Calculated properties

α-Al2O3 (R-3c), Cr on Al's site, charge -2, spin 5/2, about C3 symmetry, nucleus: O with 4 Al at 1.84 to 1.99 Å, 3.14 Å from the atom with the most spin, mean of 3 alike by DFT-HSE06 => ¹⁷O isotropic hyperfine coupling constant -1.21 MHz, ¹⁷O anisotropic hfi parameter (A∥ − a)/2 -0.43 MHz, electric quadrupole interaction constant eQV_zz/h of O-17 2.22 MHz, nuclear quadrupole coupling asymmetry η 0.41, Voronoi spin population of the atom 0.013 electrons, site-projected net spin of s character (PAW sphere) 0.001 electrons
monoclinic HfO2 (P2_1/c, #14), C–Sc complex (CO–ScHf), charge +1, spin 1, on the O site with 3 Hf at a mean 2.08 Å, about C1 symmetry, nucleus: O with 4 Hf at 2.11 to 2.26 Å, 2.56 Å from the atom with the most spin by PBEsol on HSE06 geometries (remark: the ground state is unsure) => ¹⁷O isotropic hyperfine coupling constant -6.63 MHz, ¹⁷O anisotropic hfi parameter (A∥ − a)/2 -2.24 MHz, Voronoi spin population of the atom 0.034 electrons
rock-salt MgO, Ti–vacancy complex (TiMg–VO), charge -1, spin 3/2, about C4v symmetry, nucleus: O with 6 Mg at 2.06 to 2.15 Å, 3.57 Å from the atom with the most spin, mean of 4 alike by PBEsol on HSE06 geometries (remark: not a gapped ground state in this method) => ¹⁷O isotropic hyperfine coupling constant -8.26 MHz, ¹⁷O anisotropic hfi parameter (A∥ − a)/2 -1.03 MHz, electric quadrupole interaction constant eQV_zz/h of O-17 0.20 MHz, Voronoi spin population of the atom 0.022 electrons
baddeleyite (ZrO2), Mn at the Zr position (MnZr), charge +1, spin 2, about C1 symmetry, nucleus: O with 1 Mn at 1.87 Å and 2 Zr at 2.10 Å, 1.87 Å from the atom with the most spin by DFT-HSE06 => ¹⁷O isotropic hyperfine coupling constant -0.11 MHz, ¹⁷O anisotropic hfi parameter (A∥ − a)/2 4.08 MHz, electric quadrupole interaction constant eQV_zz/h of O-17 -4.55 MHz, nuclear quadrupole coupling asymmetry η 0.23, Voronoi spin population of the atom -0.009 electrons, local p-channel spin population (PAW-sphere projection) -0.017 electrons